Simulation summary

PBEsol on HSE06 geometries predicts that Ru at an interstitial site in sapphire (aluminum oxide) (charge -1, spin 1/2, about C1 symmetry, nucleus: O with 3 Al at 1.80 to 1.97 Å, 2.77 Å from the atom with the most spin) (remark: this charge is never the stable one) has a ¹⁷O hyperfine coupling (Axx + Ayy + Azz)/3 of -85.2 MHz, an axial component of the ¹⁷O hyperfine tensor, (A∥ − A_iso)/2 of -8.02 MHz, an eQV_zz/h at the ¹⁷O nucleus of 2.43 MHz and a net spin within the atom's Voronoi cell of 0.072 electrons.

DD-PBE0 on HSE06 geometries predicts that a pair made of Hf-site Ca and O-site N in monoclinic hafnia (P2_1/c, #14) (charge +2, spin 1/2, on the O site with 3 Hf at a mean 2.08 Å, about C1 symmetry, nucleus: O with 1 N at 1.35 Å, 2 Hf at 2.17 to 2.55 Å and 1 Ca at 2.26 Å, 1.35 Å from the atom with the most spin) has a ¹⁷O hyperfine coupling (Axx + Ayy + Azz)/3 of -14.8 MHz, an axial component of the ¹⁷O hyperfine tensor, (A∥ − A_iso)/2 of -29.1 MHz, an eQV_zz/h at the ¹⁷O nucleus of -12.1 MHz and a net spin within the atom's Voronoi cell of 0.157 electrons.